Calculated properties

Task: estimate the HSE result for Si-for-Se substitution in a freestanding monolayer of InSe (remark: a lower bound, as the guest's own compounds aren't counted; not checked against measurements).
Answer: neutral defect formation energy (In-rich, Si from diamond-structure Si) 1.94 eV and neutral defect formation energy (Se-rich, Si from diamond-structure Si) 3.23 eV

Q: What does HSE give for Ni substitutional at the S site of freestanding single-layer 2H-WS2 (remark: a hybrid suits the metal reservoir poorly; a lower bound, as the guest's own compounds aren't counted; not checked against measurements)?
A: The formation energy of the neutral defect, W-rich, relative to face-centred cubic Ni is 2.04 eV and the formation energy of the neutral defect, S-rich, relative to face-centred cubic Ni is 3.41 eV.

Task: estimate the rev-vdW-DF2 result for O on S's site beside a vacancy of S across the layer in free-standing monolayer 2H-MoS2 (remark: a lower bound, as the guest's own compounds aren't counted; not checked against measurements).
Answer: neutral defect formation energy (Mo-rich, O from O2 gas) -1.30 eV and neutral defect formation energy (S-rich, O from O2 gas) 1.37 eV

Task: estimate the HSE result for S adsorbed on free-standing single-layer 2H-MoTe2 (remark: not checked against measurements).
Answer: neutral defect formation energy (α-sulfur reference) 1.01 eV